Computed values

Q: What does DFT-PBEsol give for AlGaN2(11-20) (P3m1) (4.7 Å film)?
A: The mean nearest-neighbor separation is 1.846 Å, the slab thickness d between the centres of the outermost atoms is 3.275 Å and the smallest interatomic separation is 1.788 Å.

Task: estimate the PBE+D3(BJ) result for a 2D sheet of WSeTe (R3m) (3 layers).
Answer: mean nearest-neighbor separation 2.605 Å, thickness t measured between outermost atomic centres 16.86 Å and average layer-to-layer distance 6.675 Å

Task: estimate the DFT-PBE result for a (111)-oriented slab of Ni (nickel) (about 10 Å thick, with Fe for the outermost Ni).
Answer: mean nearest-neighbor separation 2.488 Å, thickness t measured between outermost atomic centres 8.204 Å and nearest-neighbour distance from a substitution site to the rest of the slab 2.495 Å

Q: What does DFT-PBEsol give for Hf2TiN3(10-10) (P-3m1) (5.4 Å film)?
A: The mean nearest-neighbor separation is 2.022 Å, the slab thickness d between the centres of the outermost atoms is 4.200 Å and the smallest interatomic separation is 1.917 Å.

Q: What does DFT-PBE give for WGeSi(001) (Cmcm) (11.6 Å film)?
A: The mean nearest-neighbor separation is 2.566 Å, the slab thickness d between the centres of the outermost atoms is 9.966 Å and the smallest interatomic separation is 2.516 Å.

Task: estimate the DFT-PBEsol result for α-copper indium selenide(110) (10.2 Å film).
Answer: mean nearest-neighbor separation 2.414 Å, slab thickness d between the centres of the outermost atoms 8.711 Å and smallest interatomic separation 2.308 Å

Task: estimate the DFT-PBE result for orthorhombic PdSn(010) (4.0 Å film).
Answer: mean nearest-neighbor separation 2.718 Å, slab thickness d between the centres of the outermost atoms 3.088 Å and smallest interatomic separation 2.718 Å

Q: What does DFT-PBEsol give for M'-lutetium orthotantalate(010) (P2/c) (16.2 Å film)?
A: The mean nearest-neighbor separation is 1.959 Å, the slab thickness d between the centres of the outermost atoms is 15.36 Å and the smallest interatomic separation is 1.848 Å.

Q: What does DFT-PBEsol give for InGaPSb(11-20) (R3m) (8.4 Å film)?
A: The mean nearest-neighbor separation is 2.499 Å, the slab thickness d between the centres of the outermost atoms is 7.656 Å and the smallest interatomic separation is 2.367 Å.

Q: What does DFT-PBE give for a 2D sheet of TaNbW2S8?
A: The mean nearest-neighbor separation is 2.434 Å, the thickness t measured between outermost atomic centres is 3.136 Å, the lattice constant a is 6.549 Å, the unit cell dimension b is 11.37 Å, the mean Nb–neighbor distance (6 nearest neighbors) is 2.468 Å and the mean Ta–neighbor distance (6 nearest neighbors) is 2.464 Å.

Q: What does PBE+D3(BJ) give for a 2D sheet of 1T-SnSSe (5 layers)?
A: The mean nearest-neighbor separation is 2.639 Å, the thickness t measured between outermost atomic centres is 26.78 Å and the average layer-to-layer distance is 5.926 Å.

Task: estimate the DFT-PBEsol result for Si3C2Ge(100) (Imm2) (7.8 Å film).
Answer: mean nearest-neighbor separation 1.960 Å, slab thickness d between the centres of the outermost atoms 7.873 Å and smallest interatomic separation 1.810 Å